{"formula": "rock-salt LaTe", "sg": "Fm-3m", "xc": "DFT-PBEsol", "D(E) averaged from about 0.2 eV below to about 0.2 eV above EF [states/eV per atom]": 0.572, "Fermi velocity averaged over the Fermi surface [10⁵ m/s]": 8.326, "Hill shear modulus [GPa]": 22.13, "Young's modulus (Voigt–Reuss–Hill average) [GPa]": 59.36, "elastic tensor component C11 [GPa]": 161.4, "elastic tensor component C12 [GPa]": 12.64}
{"formula": "VNbMo2", "sg": "P2/m", "case": "in the unit cell of TaNbMo2", "xc": "TPSS", "D(E) averaged from about 0.2 eV below to about 0.2 eV above EF [states/eV per atom]": 0.816, "Fermi velocity averaged over the Fermi surface [10⁵ m/s]": 4.788}